First-principles data

Calculations on gaseous WH2(CH3C(O)O)Cp with PBE0-D3(BJ)//ωB97X-D3(BJ) yield a singlet–triplet splitting E(T) − E(S) of 22.6 kJ/mol.
Calculations on gaseous Ni(NH2NH)(EtCp) with r2SCAN-D4//ωB97X-D3(BJ) yield a singlet–triplet splitting E(T) − E(S) of 35.5 kJ/mol.
With PW6B95-D3(BJ)//ωB97X-D3(BJ), we obtain for gaseous Pt(N(CH3)2)F5 (remark: spin-contaminated; a species has a lower, rearranged form; strong spin-orbit coupling is left out) a singlet–triplet splitting E(T) − E(S) of 18.9 kJ/mol.
Calculations on gaseous Mo(NHSi(NH2)3)(N(CH3)2)3 with PW6B95-D3(BJ)//ωB97X-D3(BJ) (remark: a ground state's spin is unsure) yield a singlet–triplet splitting E(T) − E(S) of 10.6 kJ/mol.